Computed values

LiLaS$_{2}$ (space group Pnma, no. 62) | DFT (r2SCAN) | net spin moment: 0.00 Bohr magnetons per atom
Li4NCl (space group R-3m) | r2SCAN+rVV10 | net spin moment: 0.00 Bohr magnetons per atom
Ba$_{3}$Fe$_{2}$RuO$_{9}$ (space group R$\bar{3}$m, no. 166) | DFT (r2SCAN) | net spin moment: 0.06 Bohr magnetons per atom
Cs$_{2}$YI$_{2}$Cl$_{4}$ (space group I4/mmm, no. 139) | r2SCAN+rVV10 | net spin moment: 0.00 Bohr magnetons per atom